Simulation summary

formula	space group	case	theory	remark	defect formation energy [eV]
monoclinic Sr₄Te₃S	P2/c	neutral V_Sr, site 4g at 0.27 0.38 0.5, Sr-rich	r2SCAN+rVV10	-	6.45
hexagonal europium zinc germanide (EuZnGe)	P6₃/mmc	neutral V_Eu, Eu-rich	r2SCAN meta-GGA	-	3.37
Zr4Ni2N	Fd-3m	neutral N vacancy, N-rich	r2SCAN meta-GGA	-	4.63
monoclinic lanthanum hafnium oxide (La₂Hf₂O₇)	P2₁	neutral V_La, site 2a at 0.23 0.45 0.41, La-rich	r2SCAN meta-GGA	-	13.05
Ti2In5	P4/mbm	neutral In vacancy, site 2c at 0 0.5 0.5, In-rich	r2SCAN meta-GGA	-	1.25
Be2Ge2As3P	C2	neutral Be vacancy, Be-rich	r2SCAN meta-GGA	-	2.81
Bi2Si3O9	P63/m	neutral O vacancy, site 12i at 0.08 0.66 0.61, O-rich	r2SCAN meta-GGA	-	4.84
α-Al₂SrO₄	-	neutral V_Al, site 2a at 0.2 0.32 0.32, Al-rich	r2SCAN meta-GGA	-	12.44
tetragonal magnesium manganese telluride (Mg₃MnTe₄)	P4̄m2	neutral V_Te, site 2g at 0 0.5 0.13, Te-rich	r2SCAN+rVV10	-	3.90
tetragonal manganese vanadium fluoride (Mn₂VF₆)	P4₂/mnm	neutral Vac_Mn, Mn-rich	r2SCAN+U	-	2.37
hexagonal niobium sulfide (Nb₃S₄)	P6₃/m	neutral V_S, site 2c at 1/3 2/3 0.25, S-rich	r2SCAN meta-GGA	-	3.55
C-type Dy₂O₃	-	neutral V_Dy, site 24d at 0.28 0 0.25, Dy-rich	r2SCAN meta-GGA	-	14.09
tetragonal HfGeTe	P4/nmm	neutral V_Ge, Ge-rich	r2SCAN+rVV10	-	1.94
Sr2Al6O11	Pnnm	neutral Sr vacancy, site 4g at 0.04 0.15 0, Sr-rich	r2SCAN meta-GGA	-	10.07
orthorhombic Mg₂GeSiN₄	Pmn2₁	neutral V_Si, Si-rich	r2SCAN meta-GGA	ends as another defect, in which one N atom has moved into the empty site	9.92
tetragonal Ni₃P	-	neutral V_Ni, site 8g at 0.03 0.13 0.23, Ni-rich	r2SCAN meta-GGA	-	0.69
rhombohedral Zr₈C₅N₃	R3̄m	neutral V_N, N-rich	r2SCAN meta-GGA	-	3.47
thiospinel Rh₂CoS₄	-	neutral V_S, S-rich	r2SCAN meta-GGA	-	2.96
YPdGe	Imm2	neutral Pd vacancy, site 4d at 0 0.23 0.72, Pd-rich	r2SCAN meta-GGA	-	1.97
Sr2Ti2Sb2OF2	I4/mmm	neutral F vacancy, F-rich	r2SCAN meta-GGA	-	6.37
calcite-type ScBO3	R-3c	neutral Sc vacancy, Sc-rich	r2SCAN meta-GGA	-	15.57
LaFeN3	P-1	neutral Fe vacancy, Fe-rich	r2SCAN meta-GGA	-	1.06
kesterite SnZnCu₂S₄	-	neutral V_Cu, site 2c at 0 0.5 0.25, Cu-rich	r2SCAN meta-GGA	-	0.66
Co2AlSi2	P-3m1	neutral Al vacancy, Al-rich	r2SCAN meta-GGA	-	2.44